Crystal & Space group & System & experiment & Functional & Remark & Work function Φ [eV] \\
\hline
Heusler ThAu$_{2}$In (110) surface & - & film thickness 5.0 Å & - & r2SCAN & - & 3.8 \\
cubic ZrAl$_{3}$ (111) surface & - & film thickness 7.1 Å & ZrAl3 (phase not stated): work function 3.31 eV (1400 K, approximate) & HSE06 & - & 4.6 \\
ZrSe$_{5}$ & Cmcm & two-dimensional crystal, 1-layer-thick film & - & vdW-DF2 & doubtful & 5.6 \\
CaMg$_{2}$Cu$_{2}$ & - & (010)-oriented film, ~9 Å thick, indexed on the ordered crystal's axes, outermost Mg replaced by In & - & HSE06 & - & 3.8 \\